Calculated properties

single W adatom on Cu(111) with Ta in a quarter of its top layer by r²SCAN+rVV10 (remark: not checked against measurements; a lower route may have been missed; a lower site may have been missed; the adatom is metastable, as it's lower once it enters or rearranges the surface; it may sink or react before it hops; the adatom is partly embedded, or the surface buckles under it; the added element's arrangement is assumed) -> lowest hopping diffusion barrier 0.666 eV, activation barrier for atomic exchange between the adatom and the surface layer 0.951 eV
silicon (amorphous, hydrogenated, 10 at.% H, cell formula H12Si108), reaction Si-H + H2S → Si-SH + H2 of one molecule with one Si-H bond, d(Si–H) = 1.5 Å for a single typical bond, attacked Si: 1 H, 3 Si, leaving H: 1 Si by transition-state theory on r²SCAN+rVV10 (remark: not checked against measurements; a learned potential made the glass; other bonds change too; some cells of the glass have a lower form; may be several orders of magnitude too high; no tunnelling or back reaction) -> lg r at 25 °C (reaction frequency r per bond in s⁻¹, gas uptake equilibrated at 1 bar) -27.0
bare Al(111) surface, surface Al atom (bonded to 8 Al, and to C of the adsorbate; 0.2 Å above the adsorbate-free surface's top heavy atom; one of 2 alike) beside the adsorbed product of the step Me* → CH2* + H* (earlier: Me is adsorbed alone), surface coverage 0.91 nm⁻² by RPBE ΔSCF on r²SCAN+rVV10 geometries (remark: its lab check passed, but had no case like this; the product may have lower forms) -> binding energy of the Al 2p3/2 photoemission line (zero at the Fermi level, calibrated using one measured line) 72.68 eV, Al 2p3/2 core-level shift with respect to the substrate line 0.04 eV
a-InGaZnO (In:Ga:Zn = 2:1:2), Zn atom (bonded to 4 O; 3.76 Å from the defect) at interstitial H (charge -1; as H on metal; nearest metals Zn at 1.6 Å, Ga at 1.8 Å, In at 2.8 Å, In at 3.1 Å and In at 3.3 Å) by LAK on r²SCAN geometries (remark: such values missed their lab check; a learned potential made the glass; usually not the lowest form at this charge) -> ⁶⁷Zn quadrupolar coupling constant C_Q 22.8 MHz